First-principles data

[optB86b-vdW] Sn9Pb3O16 (C222) (remark: doubtful: it includes the strain energy of another functional's geometry): formation enthalpy = -1.39 eV per atom
[PBE+D3(BJ)] ordered Hf0.8Ti0.2Se2 (C2/m): formation enthalpy = -1.28 eV per atom
[DFT-PBEsol] Pb2MgMoO6 (I4/m): formation enthalpy = -1.91 eV per atom
[DFT-PBE] B2 FeCo: formation enthalpy = -0.08 eV per atom
[DFT-PBEsol] LiFeP (P4/nmm) (remark: doubtful: it includes the strain energy of another functional's geometry): formation enthalpy = -0.71 eV per atom
[DFT-PBEsol] Zn2SnGeO6 (Ima2) (remark: doubtful: it includes the strain energy of another functional's geometry): formation enthalpy = -1.45 eV per atom
[DFT-PBEsol] GeSn3Si2N8 (Pm) (remark: doubtful): formation enthalpy = -0.23 eV per atom
[DFT-PBEsol] YSc2AlN4 (Cm): formation enthalpy = -1.72 eV per atom